DFT results

Compound & Space group & Case & Functional & Calculated VBM–CBM gap [eV] \\
\hline
ZrSSe & - & freestanding sheet, 180°-twisted bilayer, S-on-Zr stacking & PBE+D3(BJ) & 0.51 \\
Ti4AlGaC2 & P-3m1 & superlattice period 2 + 2 & DFT (PBEsol) & 0.00 \\